Simulation summary

crystal, space group, system, theory, remark, result
AlSb (F-43m) at 6.25% Cd occupancy of the Al site (1.1×10²¹ Cd atoms per cm³), -, "periodically arranged neutral impurities, cell dimensions from r2SCAN+rVV10 for the undoped crystal, no spin-orbit interaction", TASK on r2SCAN geometries, the same calculation in HSE06 missed its lab check, hole optical effective mass 0.446 m0; unscreened plasma frequency 1.82 eV
"bare Si(111), with adatoms and rest atoms (2×2)", -, "etch step CH3Cl(g) → CH3 (on 1 Si) + Cl (on 1 Si) (CH3Cl breaking its C-Cl bond), 1.54 nm² cell", r2SCAN+rVV10, not checked against measurements, energy of adsorption before the reaction step (negative if bound) -0.37 eV; reaction energy from the separated reactants to the product -3.44 eV
interstitial H in a non-crystalline In-W-Zn mixed oxide (In:W:Zn = 3:1:2 by moles of metal), -, "charge: -1, H–In bond: 1.73 Å, nearest O to H: 2.45 Å", r2SCAN, a learned potential made the glass; this method's wavenumbers just missed their lab check, highest harmonic wavenumber of H 1720 1/cm; net charge on H by Bader partitioning -0.35 e
rutile (TiO₂), -, "manganese atom occupying a titanium lattice site (Mn_Ti), net spin moment: 4 μB for charge -1, 5 μB for charge -2", r2SCAN, depends on the cell's size; such values missed their lab check, "energy released on relaxing charge state -1 from the equilibrium geometry of charge state -2 to its own 0.94 eV; Huang–Rhys factor in charge state -1, starting from the geometry of charge state -2 18; energy of the effective phonon mode at charge -1, 1D configuration coordinate for the -1/-2 transition 44 meV; energy of the effective phonon mode at charge -2, 1D configuration coordinate for the -1/-2 transition 39 meV"
the gas-phase dissociation Cr(CO)4(N2) → Cr(CO)4 + N2, -, -, B2GP-PLYP-D3(BJ)//ωB97X-D3(BJ), not checked against measurements, bond dissociation energy at 0 K 1.05 eV
intermediate in the aqueous cleavage of the Si-H bond of Si(CH3)3-H (a cluster model of hydrogen-rich SiC or SiCO) by water, -, "3 further explicit waters, in pure water, direct path with no adduct; at this point: with the bond broken and a new group on the center", B3LYP-D4/C-PCM, -, Si–H(leaving group) distance 4.351 angstrom; length of the new Si-O bond 1.757 angstrom; angle θ between the newly formed bond and the bond to the leaving group (LG) 78 degrees
amorphous In-Ga-Zn oxide (In:Ga:Zn = 3:1:1), -, "O atom (bonded to 3 In at 2.01 to 2.15 Å), defect-free, quenched sample 5", r2SCAN with semicore states, such values missed their lab check; a learned potential made the glass, nuclear quadrupole coupling constant C_Q of ¹⁷O 4.61 MHz
bilayer of GaSe-type Ga2SSe (S-Ga-Ga-Se from the bottom) on ZrS2 in AbC AccA stacking, -, "anion positions in capital letters, lowest plane first, strained to remove the lattice mismatch", r2SCAN+rVV10, not checked against measurements, theoretical E_g 1.0 eV
amorphous InGaZnO4 of low density (4.75 g/cm³), -, "O atom (neighbours Zn at 1.85 Å (which has 3 O), Zn at 1.93 Å (4 O), In at 2.04 Å (4 O); 2.91 Å from the defect) at an O vacancy (charge 0; the missing O was bonded to 1 In and 1 Ga; nearest metals In at 1.6 Å, Ga at 1.6 Å, In at 3.2 Å, Zn at 3.6 Å and Ga at 3.8 Å), 1 eV broadening, energy scale calibrated to ZnO's measured peak", r2SCAN with half a core hole, not checked against measurements; a learned potential made the glass, "σ_peak (O K-edge absorption, 1st of 3 peaks) 1.24 Mb; oxygen K-edge photoabsorption cross section at peak 2 of 3 0.87 Mb; photoabsorption cross-section σ at the 3rd of 3 O K-edge peaks 0.55 Mb"
rutile SnO2, -, "rhenium on the tin site, charge +2, spin 1/2, about D2h symmetry, nucleus: O with 1 Re at 1.94 Å and 2 Sn at 2.14 to 2.17 Å, 1.94 Å from the atom with the most spin, mean of 4 alike", DD-PBE0 on HSE06 geometries, -, Fermi contact hyperfine coupling a_iso of ¹⁷O -0.53 MHz; A_dip(¹⁷O) (A∥ = A_iso + 2A_dip) -5.81 MHz; nuclear quadrupole coupling constant of ¹⁷O 3.43 MHz; local spin population from Voronoi analysis 0.035 electrons
ScAl7N8, Cm, "Nb on Al's site, an ordered alloy, on the 2a site with 4 N neighbours at a mean 1.91 Å", r2SCAN with HSE06 band edges, -, ZPL for capture of a valence-band hole (initial charge state +1) 2.95 eV; structural relaxation energy after a defect of charge +1 captures a hole 0.76 eV; average vibrational quantum for hole capture by a center of charge +1 88 meV; lower-bound Huang-Rhys factor for capture of a hole by the defect with charge +1 8.7; classical hole capture barrier (q = +1) 1.58 eV; free-to-bound emission linewidth at room temperature (hole capture in charge state +1) 0.63 eV
amorphous Ga-Zn mixed oxide with a molar Ga-to-Zn ratio of 1:2, -, "O atom (neighbours Ga at 1.83 Å (which has 4 O), Ga at 1.83 Å (4 O), Zn at 2.00 Å (5 O)), quenched, defect-free, sample ID 4", HSE06 ΔSCF on r2SCAN geometries, not checked against measurements; a learned potential made the glass, O 1s XPS binding energy shift vs. the mean over O atoms in the defect-free film 0.17 eV
amorphous Ga-Zn mixed oxide with a molar Ga-to-Zn ratio of 1:1, -, "Ga atom (bonded to 4 O; 3.50 Å from the defect) at an O vacancy holding one H (charge +1; as H on metal; the missing O was bonded to 2 Ga and 1 Zn; nearest metals Ga at 1.5 Å, Ga at 2.1 Å, Zn at 2.3 Å, Ga at 3.3 Å and Ga at 3.4 Å)", r2SCAN, "not checked against measurements; a learned potential made the glass; without the cell's charged background, about 0.2 eV higher per unit of positive charge; with the core hole its sign may differ", Ga 1s XPS binding energy shift (initial-state approximation) referenced to the mean of all Ga sites in the defect-free film -0.07 eV; initial-state Ga 1s core-level shift (CLS) from the same atom's binding energy in the pristine structure 0.15 eV
HfCp(NMe2)3 adsorbed on bare W(110), -, "coverage 0.88 per nm², intact", r2SCAN+rVV10, "partly dissociated, with a bond stretched by over 18%", "Bader charge on the adsorbate (net, positive for electron loss) -1.15 e; work function change upon adsorption -1.50 eV"
amorphous HfO₂ with 6.7 OH groups/nm², -, "surface Hf atom (bonded to 6 O, and to O of the adsorbate; 3.1 Å below the adsorbate-free surface's top heavy atom) beside the adsorbed product of the step O-H* + AlMe2(OiPr) → O-AlMe(OiPr)* + CH4, adsorption density 0.84 nm⁻²", PBEsol ΔSCF on r2SCAN+rVV10 geometries, "its lab check passed, but had no case like this; one small patch, and a learned potential made the glass; the product may have lower forms; less sure for a transition metal in a compound", Hf 4f7/2 core-level shift with respect to the substrate line 0.51 eV
Cl/Ge(001)-(2×1), -, "reaction Ge2H6(g) + Cl* → GeH3* + GeH3Cl(g) (exchange with a surface group; the two bonds swap partners) at a surface Sn atom next to Ge, cell cross-section 2.56 nm² parallel to the surface", HSE06-D3(BJ)//r2SCAN+rVV10, not checked against measurements, "energy of adsorption before reaction, with negative values for bound states -0.43 eV"